1. F-43m GaAs with [Cd_Ga] = 1.4×10²¹ cm⁻³ (6.25% of Ga sites), periodic array of neutral dopants, at the undoped r2SCAN lattice, no spin-orbit coupling: LAK on r²SCAN geometries (remark: not checked against measurements) Fermi level position below the valence band maximum 0.298 eV, E_C − E_F 1.633 eV
2. F-43m InAs with [Ge_As] = 1.1×10²¹ cm⁻³ (6.25% of As sites), periodic array of neutral dopants, at the undoped r2SCAN+rVV10 lattice, no spin-orbit coupling: TASK on r²SCAN geometries (remark: not checked against measurements) Fermi level position below the valence band maximum 0.254 eV, E_C − E_F 0.876 eV
3. InP (space group F-43m) doped with 7.3×10²⁰ cm⁻³ Be occupying 3.7% of the In sublattice, periodic array of neutral dopants, at the undoped r2SCAN+rVV10 lattice, no spin-orbit coupling: LAK on r²SCAN geometries (remark: not checked against measurements) Fermi level position below the valence band maximum 0.177 eV, E_C − E_F 1.777 eV
4. 2H polytype of WSe2 (P63/mmc) with arsenic replacing 6.25% of the selenium (2.0×10²¹ dopant atoms per cm³), bulk layered crystal, periodic array of neutral dopants, at the undoped r2SCAN+rVV10 lattice, no spin-orbit coupling: r²SCAN on r²SCAN+rVV10 geometries (remark: not checked against measurements) rigid-band E_V − E_F of the undoped host at the same hole density 0.456 eV, N(E_F) of the undoped host with rigid bands at the same hole concentration 1.2e+22 per eV per cm³
5. heavily indium-doped silicon (Fd-3m, 3.12% of sites substituted, 1.5×10²¹ cm⁻³), periodic array of neutral dopants, at the undoped r2SCAN lattice, no spin-orbit coupling: LAK on r²SCAN geometries (remark: not checked against measurements) depth of the Fermi level below the VBM (pristine host, same hole density, compensating jellium) 0.390 eV
6. 2H-WSe2:As (P63/mmc, [As] = 3.2×10²⁰ cm⁻³, 1% of Se sites), bulk layered crystal, periodic array of neutral dopants, at the undoped r2SCAN+rVV10 lattice, no spin-orbit coupling: LAK on r²SCAN+rVV10 geometries (remark: not checked against measurements; the sampled k-points may miss some valleys) Fermi level position below the valence band maximum 0.185 eV, E_C − E_F 1.354 eV
7. InAs (F-43m) with Cd on 3.7% of the In sites (6.6×10²⁰ cm⁻³), periodic array of neutral dopants, at the undoped r2SCAN+rVV10 lattice, no spin-orbit coupling: HSE06 on r²SCAN geometries (remark: not checked against measurements) Fermi level position below the valence band maximum 0.215 eV, E_C − E_F 0.576 eV
8. SiGe (F-43m) with In on 6.25% of the Ge sites (1.5×10²¹ cm⁻³), ordered alloy, periodic array of neutral dopants, at the undoped r2SCAN lattice, no spin-orbit coupling: LAK on r²SCAN geometries (remark: not checked against measurements) depth of the Fermi level below the VBM (pristine host, same hole density, compensating jellium) 0.440 eV
9. SiGe (F-43m) with In on 3.12% of the Si sites (7.3×10²⁰ cm⁻³), ordered alloy, periodic array of neutral dopants, at the undoped r2SCAN lattice, no spin-orbit coupling: LAK on r²SCAN geometries (remark: not checked against measurements) Fermi level position below the valence band maximum 0.257 eV, E_C − E_F 1.229 eV
10. 2H-WS2:Ta (P63/mmc, [Ta] = 5.7×10²⁰ cm⁻³, 3.12% of W sites), bulk layered crystal, periodic array of neutral dopants, at the undoped r2SCAN+rVV10 lattice, no spin-orbit coupling: LAK on r²SCAN+rVV10 geometries (remark: not checked against measurements) Fermi level position below the valence band maximum 0.335 eV, E_C − E_F 1.487 eV
11. 2H polytype of WSe2 (P63/mmc) with niobium replacing 12.5% of the tungsten (2.0×10²¹ dopant atoms per cm³), bulk layered crystal, periodic array of neutral dopants, at the undoped r2SCAN+rVV10 lattice, no spin-orbit coupling: HSE06 on r²SCAN+rVV10 geometries (remark: not checked against measurements) rigid-band E_V − E_F of the undoped host at the same hole density 0.462 eV, N(E_F) of the undoped host with rigid bands at the same hole concentration 1.1e+22 per eV per cm³
12. diamond-structure Si (Fd-3m) in which Al replaces 1.56% of the atoms (N_Al = 7.7×10²⁰ cm⁻³), periodic array of neutral dopants, at the undoped r2SCAN lattice, no spin-orbit coupling: TASK on r²SCAN geometries (remark: not checked against measurements) rigid-band E_V − E_F of the undoped host at the same hole density 0.290 eV, N(E_F) of the undoped host with rigid bands at the same hole concentration 4.2e+21 per eV per cm³
13. Si3Ge (P-4m2) with Al on 2.08% of the Ge sites (2.5×10²⁰ cm⁻³), ordered alloy, periodic array of neutral dopants, at the undoped r2SCAN lattice, no spin-orbit coupling: DFT (r2SCAN) (remark: not checked against measurements) depth of the Fermi level below the VBM (pristine host, same hole density, compensating jellium) 0.147 eV
14. diamond-structure Ge (Fd-3m) in which In replaces 1.56% of the atoms (N_In = 6.8×10²⁰ cm⁻³), periodic array of neutral dopants, at the undoped r2SCAN lattice, no spin-orbit coupling, conduction band edge taken at L: DFT (r2SCAN) (remark: not checked against measurements) Fermi level position below the valence band maximum 0.313 eV, E_C − E_F 0.691 eV
15. P-4m2 Si3Ge doped with 1.5×10²¹ cm⁻³ Ga (4.17% of the Si sites), ordered alloy, periodic array of neutral dopants, site beside 2 Si and 2 Ge, at the undoped r2SCAN lattice, site symmetry mm2, no spin-orbit coupling: DFT (r2SCAN) (remark: not checked against measurements; another form is close in energy, and other methods may prefer it) rigid-band E_V − E_F of the undoped host at the same hole density 0.430 eV, N(E_F) of the undoped host with rigid bands at the same hole concentration 5.9e+21 per eV per cm³
16. Ge (Fd-3m) with B on 1.85% of the Ge sites (8.1×10²⁰ cm⁻³), periodic array of neutral dopants, at the undoped r2SCAN lattice, no spin-orbit coupling, conduction band edge taken at L: DFT (r2SCAN) (remark: not checked against measurements) Fermi level position below the valence band maximum 0.357 eV, E_C − E_F 0.774 eV
17. SiGe (F-43m) with B on 0.926% of the Ge sites (2.2×10²⁰ cm⁻³), ordered alloy, periodic array of neutral dopants, at the undoped r2SCAN lattice, no spin-orbit coupling: DFT (r2SCAN) (remark: not checked against measurements) rigid-band E_V − E_F of the undoped host at the same hole density 0.137 eV, N(E_F) of the undoped host with rigid bands at the same hole concentration 2.5e+21 per eV per cm³
18. InP (F-43m) with Mg on 3.7% of the In sites (7.3×10²⁰ cm⁻³), periodic array of neutral dopants, at the undoped r2SCAN+rVV10 lattice, no spin-orbit coupling: TASK on r²SCAN geometries (remark: not checked against measurements) rigid-band E_V − E_F of the undoped host at the same hole density 0.205 eV, N(E_F) of the undoped host with rigid bands at the same hole concentration 5.5e+21 per eV per cm³
19. F-43m SiGe with [B_Ge] = 1.5×10²¹ cm⁻³ (6.25% of Ge sites), ordered alloy, periodic array of neutral dopants, at the undoped r2SCAN lattice, no spin-orbit coupling: TASK on r²SCAN geometries (remark: not checked against measurements) Fermi level position below the valence band maximum 0.488 eV, E_C − E_F 1.540 eV
20. SiGe (space group F-43m) doped with 8.7×10²⁰ cm⁻³ B occupying 3.7% of the Si sublattice, ordered alloy, periodic array of neutral dopants, at the undoped r2SCAN lattice, no spin-orbit coupling: LAK on r²SCAN geometries (remark: not checked against measurements) depth of the Fermi level below the VBM (pristine host, same hole density, compensating jellium) 0.320 eV
21. Al-substituted 4H-SiC (P63mc, 2.78% of Si atoms replaced, dopant density 1.3×10²¹ cm⁻³), periodic array of neutral dopants, site beside 4 C (hexagonal), at the undoped r2SCAN lattice, site symmetry 3m, no spin-orbit coupling: TASK on r²SCAN geometries (remark: not checked against measurements; another form is close in energy, and other methods may prefer it) rigid-band E_V − E_F of the undoped host at the same hole density 0.204 eV, N(E_F) of the undoped host with rigid bands at the same hole concentration 9.8e+21 per eV per cm³
22. gallium-doped Si3Ge (P-4m2) containing 3.8×10²⁰ cm⁻³ of substitutional Ga_Si (1.04% of that sublattice), ordered alloy, periodic array of neutral dopants, site beside 2 Si and 2 Ge, at the undoped r2SCAN lattice, site symmetry mm2, no spin-orbit coupling: LAK on r²SCAN geometries (remark: not checked against measurements; another form is close in energy, and other methods may prefer it) depth of the Fermi level below the VBM (pristine host, same hole density, compensating jellium) 0.182 eV
23. P-4m2 Si3Ge doped with 1.5×10²¹ cm⁻³ B (12.5% of the Ge sites), ordered alloy, periodic array of neutral dopants, at the undoped r2SCAN lattice, no spin-orbit coupling: DFT (r2SCAN) (remark: not checked against measurements) Fermi level position below the valence band maximum 0.415 eV, E_C − E_F 0.977 eV
24. F-43m InAs with [C_As] = 1.1×10²¹ cm⁻³ (6.25% of As sites), periodic array of neutral dopants, at the undoped r2SCAN+rVV10 lattice, no spin-orbit coupling: DFT (r2SCAN) (remark: not checked against measurements; the doped cell's gap is inverted) Fermi level position below the valence band maximum 0.264 eV, E_C − E_F 0.247 eV
25. 2H-WSe2:Ta (P63/mmc, [Ta] = 6.7×10²⁰ cm⁻³, 4.17% of W sites), bulk layered crystal, periodic array of neutral dopants, at the undoped r2SCAN+rVV10 lattice, no spin-orbit coupling: r²SCAN on r²SCAN+rVV10 geometries (remark: not checked against measurements; the sampled k-points may miss some valleys) depth of the Fermi level below the VBM (pristine host, same hole density, compensating jellium) 0.293 eV
26. B-substituted 4H-SiC (P63mc, 6.25% of Si atoms replaced, dopant density 3.0×10²¹ cm⁻³), periodic array of neutral dopants, site beside 4 C (hexagonal), at the undoped r2SCAN lattice, site symmetry 3m, no spin-orbit coupling: TASK on r²SCAN geometries (remark: not checked against measurements; another form is close in energy, and other methods may prefer it; the Fermi level is uncertain) Fermi level position below the valence band maximum 0.362 eV, E_C − E_F 3.220 eV
27. heavily boron-doped germanium (Fd-3m, 3.12% of sites substituted, 1.4×10²¹ cm⁻³), periodic array of neutral dopants, at the undoped r2SCAN lattice, no spin-orbit coupling, conduction band edge taken at L: TASK on r²SCAN geometries (remark: not checked against measurements) rigid-band E_V − E_F of the undoped host at the same hole density 0.543 eV, N(E_F) of the undoped host with rigid bands at the same hole concentration 4.4e+21 per eV per cm³
28. InP (space group F-43m) doped with 6.1×10²⁰ cm⁻³ Ge occupying 3.12% of the P sublattice, periodic array of neutral dopants, at the undoped r2SCAN+rVV10 lattice, no spin-orbit coupling: TASK on r²SCAN geometries (remark: not checked against measurements) rigid-band E_V − E_F of the undoped host at the same hole density 0.183 eV, N(E_F) of the undoped host with rigid bands at the same hole concentration 5.1e+21 per eV per cm³
29. 2H-WSe2:Ta (P63/mmc, [Ta] = 3.2×10²⁰ cm⁻³, 2% of W sites), bulk layered crystal, periodic array of neutral dopants, at the undoped r2SCAN+rVV10 lattice, no spin-orbit coupling: LAK on r²SCAN+rVV10 geometries (remark: not checked against measurements; the sampled k-points may miss some valleys) Fermi level position below the valence band maximum 0.183 eV, E_C − E_F 1.356 eV
30. InP (space group F-43m) doped with 7.3×10²⁰ cm⁻³ Si occupying 3.7% of the P sublattice, periodic array of neutral dopants, at the undoped r2SCAN+rVV10 lattice, no spin-orbit coupling: LAK on r²SCAN geometries (remark: not checked against measurements) rigid-band E_V − E_F of the undoped host at the same hole density 0.185 eV, N(E_F) of the undoped host with rigid bands at the same hole concentration 6e+21 per eV per cm³
31. 2H polytype of MoSe2 (P63/mmc) with vanadium replacing 12.5% of the molybdenum (2.0×10²¹ dopant atoms per cm³), bulk layered crystal, periodic array of neutral dopants, at the undoped r2SCAN+rVV10 lattice, no spin-orbit coupling: LAK on r²SCAN+rVV10 geometries (remark: not checked against measurements) rigid-band E_V − E_F of the undoped host at the same hole density 0.464 eV, N(E_F) of the undoped host with rigid bands at the same hole concentration 1.3e+22 per eV per cm³
32. boron-doped Si3Ge (P-4m2) containing 1.9×10²⁰ cm⁻³ of substitutional B_Ge (1.56% of that sublattice), ordered alloy, periodic array of neutral dopants, at the undoped r2SCAN lattice, no spin-orbit coupling: DFT (r2SCAN) (remark: not checked against measurements) rigid-band E_V − E_F of the undoped host at the same hole density 0.124 eV, N(E_F) of the undoped host with rigid bands at the same hole concentration 2.6e+21 per eV per cm³